binary-encounter-Bethe (BEB) theory on G0W0 levels//ωB97X-D3(BJ) gives gaseous CuCp (name: (cyclopentadienyl)copper) (remark: not checked against measurements) a total electron-impact ionization cross section Q_ion(8 eV) of 0.0925 Å², a total electron-impact ionization cross section Q_ion(10 eV) of 0.626 Å², a total electron-impact ionization cross section Q_ion(12 eV) of 1.38 Å², a total electron-impact ionization cross section Q_ion(15 eV) of 3.03 Å², a total electron-impact ionization cross section Q_ion(20 eV) of 6.07 Å² and a total electron-impact ionization cross section Q_ion(30 eV) of 10.7 Å².
r2SCAN gives the point defect Sb_Ga in luzonite AlGa3As4 [P-43m] (ordered alloy) a N_unpaired (q = +2) of 0.0, a N_unpaired (q = +1) of 1, a N_unpaired (q = 0) of 0.0 and a μ_Sb in the PAW sphere at defect charge state q = +1 of 0.08 Bohr magnetons.
LAK on r2SCAN geometries gives a Ga atom (neighbours O at 1.85, 1.86, 1.87 and 2.06 Å; H at 1.89 Å; nearest metal Ga at 2.81 Å; 1.45 Å from the defect) at an O vacancy holding one H (charge 0; as H on metal; the missing O was bonded to 1 In and 3 Ga; nearest metals Ga at 1.4 Å, Ga at 2.2 Å, In at 2.3 Å, Ga at 2.7 Å and Ga at 3.3 Å) in amorphous indium gallium oxide with an atomic In:Ga ratio of 1:2 (remark: not checked against measurements; a learned potential made the glass; it may ionize in a larger cell; the isotropic part lacks core polarization; this form is never the stable one in HSE06) an isotropic hyperfine parameter for ⁶⁹Ga of 204 MHz, a principal value of A(⁶⁹Ga) with the smallest magnitude of 186 MHz, an intermediate-magnitude principal component of the gallium-69 hyperfine interaction of 187 MHz and a ⁶⁹Ga HFC tensor principal value of greatest magnitude of 241 MHz.
TASK predicts that substitutional Fe on an In site near the amorphous HfO2/amorphous In3GaZn2O8 interface (0.7 Å from interface 2 in a-In3GaZn2O8, coordinated by 6 O) (remark: one site in one model; includes a wider rearrangement of the stack; not converged with the cell's size) has an effective correlation energy U (negative for negative-U behavior), charge state +1 of 1.14 eV.